- the product complex of the gas-phase ligand exchange WOF4 + SiH2I2 → WOF3I + SiH2FI, singlet: ωB97X-D3(BJ) r_Si–F (bond formed during the reaction) 1.64 Å, Mayer bond order of the new Si–F bond made by the reaction 0.91
- prereaction complex for the ligand exchange SiH2F2(g) + AlH3(g) → SiH3F(g) + AlH2F(g), singlet: ωB97X-D3(BJ) distance between the Si and F atoms whose bond is broken in the reaction 1.67 Å, MBO(Si–F) for the bond broken during the reaction 0.82, distance between the Al and H atoms whose bond is broken in the reaction 1.62 Å, MBO(Al–H) for the bond broken during the reaction 0.78, r_Si–H (bond formed during the reaction) 2.31 Å, Mayer bond order of the new Si–H bond made by the reaction 0.17